Simulation summary

TaNi4Ga3 (R-3m, #166) by DFT-r2SCAN → mean atomic volume 12.6 A^3/atom
ZrSnO4 (I-4m2, #119) by r2SCAN shifted to the HSE06 gap → ordinary index no at 589 nm (E ⊥ c) 1.94, index of refraction for c-polarized light (589 nm) 1.96
C9H7N3OS (P-1) by r2SCAN+rVV10 → average electron effective mass 8.00 mₑ
Sb3Te2S8 (C2/m, #12) by r2SCAN+rVV10 → density of electronic states at εF 0.16 per eV per atom
C4H8Cl4N3O2P3 (Cc) by r2SCAN+rVV10 → C 2p orbital occupancy per atom 3.0, C 2p-band center vs. VBM (occupied states) -4.10 eV, H 1s orbital occupancy per atom 0.8, H 1s-band center vs. VBM (occupied states) -4.61 eV, P 3p orbital occupancy per atom 1.5, P 3p-band center vs. VBM (occupied states) -5.83 eV
MnAuSe2 (R-3m, #166) by DFT-r2SCAN → average atomic basin volume of manganese from Bader analysis 11.2 Å3, average atomic basin volume of gold from Bader analysis 29.7 Å3, average atomic basin volume of selenium from Bader analysis 26.1 Å3
NaMgP (P4/nmm, #129) by DFT-r2SCAN → Pugh's ductility index (B/G) 1.63, longitudinal acoustic velocity 6.03 km s⁻¹, shear wave velocity 3.50 km s⁻¹, vm 3.89 km s⁻¹, Debye characteristic temperature 417 K, κ_min 0.94 W/m-K
Cs6Pb2O5 (P-1, #2) by r2SCAN+rVV10 → Cs 5p orbital occupancy per atom 5.9, Cs 5p-band center vs. VBM (occupied states) -8.32 eV, Pb 6s orbital occupancy per atom 1.5, Pb 6s-band center vs. VBM (occupied states) -6.27 eV, Pb 6p orbital occupancy per atom 1.5, Pb 6p-band center vs. VBM (occupied states) -1.83 eV